DFT results

At the r²SCAN level, Mg6ZrSn (Amm2) shows a Zr 4d orbital occupancy per atom of 3.8, a band center ε_4d − EF of occupied Zr states of -1.38 eV, a Sn 5s orbital occupancy per atom of 1.7, a band center ε_5s − EF of occupied Sn states of -7.74 eV, a Sn 5p orbital occupancy per atom of 3.9 and a band center ε_5p − EF of occupied Sn states of -2.97 eV. According to r²SCAN, intermetallic Ni3CuBe2 (#123) has a Ni 3d orbital occupancy per atom of 8.9, a band center ε_3d − EF of occupied Ni states of -2.12 eV, a Cu 3d orbital occupancy per atom of 9.7 and a band center ε_3d − EF of occupied Cu states of -2.88 eV. According to r²SCAN+rVV10, ZnSr2SbAs (#36) has an As 4s orbital occupancy per atom of 1.8, a normalized first moment of the occupied As 4s projected density of states about the VBM of -10.46 eV, an As 4p orbital occupancy per atom of 4.8 and a normalized first moment of the occupied As 4p projected density of states about the VBM of -2.07 eV. According to r²SCAN, Ca2Pd4InSi3 (P-4m2) has a Pd 4d orbital occupancy per atom of 9.3, a band center ε_4d − EF of occupied Pd states of -3.83 eV, an In 5s orbital occupancy per atom of 1.2, a band center ε_5s − EF of occupied In states of -6.01 eV, an In 5p orbital occupancy per atom of 2.3 and a band center ε_5p − EF of occupied In states of -3.38 eV. According to r²SCAN, ternary skutterudite Co2Ge3Te3 has a Te 5s orbital occupancy per atom of 1.8, a normalized first moment of the occupied Te 5s projected density of states about the VBM of -11.60 eV, a Te 5p orbital occupancy per atom of 4.1 and a normalized first moment of the occupied Te 5p projected density of states about the VBM of -3.38 eV. At the r²SCAN level, orthorhombic NaClO4 shows a Cl 3p orbital occupancy per atom of 1.4, a normalized first moment of the occupied Cl 3p projected density of states about the VBM of -7.22 eV, an O 2p orbital occupancy per atom of 4.7 and a normalized first moment of the occupied O 2p projected density of states about the VBM of -2.69 eV. According to r²SCAN+U, sodium barium plutonium oxide (NaBa3Pu2O9) (#1) has an O 2p orbital occupancy per atom of 4.8 and a normalized first moment of the occupied O 2p projected density of states about the VBM of -2.34 eV. At the r²SCAN+rVV10 level, barium bismuth aluminum sulfide (Ba2BiAlS5) (#62) shows a S 3p orbital occupancy per atom of 5.0 and a normalized first moment of the occupied S 3p projected density of states about the VBM of -1.47 eV. At the r²SCAN level, yttrium scandium arsenide (YScAs) (#139) shows an As 4p orbital occupancy per atom of 4.0 and a band center ε_4p − EF of occupied As states of -3.60 eV. According to r²SCAN, intermetallic CoRh2Pt6 (#12) has a Co 3d orbital occupancy per atom of 7.6, a band center ε_3d − EF of occupied Co states of -2.78 eV, a Rh 4d orbital occupancy per atom of 8.2, a band center ε_4d − EF of occupied Rh states of -2.79 eV, a Pt 5d orbital occupancy per atom of 8.9 and a band center ε_5d − EF of occupied Pt states of -3.63 eV. According to r²SCAN+rVV10, yttrium arsenide (Y4As3) (#166) has an Y 4d orbital occupancy per atom of 2.0, an As 4s orbital occupancy per atom of 1.5, a band center ε_4s − EF of occupied As states of -11.02 eV, an As 4p orbital occupancy per atom of 3.9 and a band center ε_4p − EF of occupied As states of -2.99 eV. At the r²SCAN+rVV10 level, thallium lanthanum cadmium bromide (TlLaCdBr6) (#163) shows a Tl 6s orbital occupancy per atom of 2.0, a normalized first moment of the occupied Tl 6s projected density of states about the VBM of -3.21 eV, a Tl 6p orbital occupancy per atom of 0.8, a La 5d orbital occupancy per atom of 1.6, a La 4f orbital occupancy per atom of 0.2 and a normalized first moment of the occupied La 4f projected density of states about the VBM of -1.24 eV. At the r²SCAN+rVV10 level, cesium erbium cadmium telluride (CsErCdTe3) (#63) shows a Cs 5p orbital occupancy per atom of 6.0, a normalized first moment of the occupied Cs 5p projected density of states about the VBM of -8.59 eV, an Er 5d orbital occupancy per atom of 1.9, a Cd 4d orbital occupancy per atom of 10, a normalized first moment of the occupied Cd 4d projected density of states about the VBM of -8.58 eV and a Te 5s orbital occupancy per atom of 1.8. According to r²SCAN+U, NiPt2O6As (#15) has an As 4p orbital occupancy per atom of 1.6, a band center ε_4p − EF of occupied As states of -4.96 eV, an O 2p orbital occupancy per atom of 4.9 and a band center ε_2p − EF of occupied O states of -4.50 eV. At the r²SCAN level, intermetallic Pd3In8Ga (#221) shows a Pd 4d orbital occupancy per atom of 9.3, a band center ε_4d − EF of occupied Pd states of -3.47 eV, an In 5s orbital occupancy per atom of 1.1, a band center ε_5s − EF of occupied In states of -5.58 eV, an In 5p orbital occupancy per atom of 1.9 and a band center ε_5p − EF of occupied In states of -3.34 eV. According to r²SCAN+rVV10, C3H18ClLaNO13P3 (#9) has an O 2p orbital occupancy per atom of 5.0, a normalized first moment of the occupied O 2p projected density of states about the VBM of -2.65 eV, a Cl 3p orbital occupancy per atom of 5.6 and a normalized first moment of the occupied Cl 3p projected density of states about the VBM of -0.59 eV.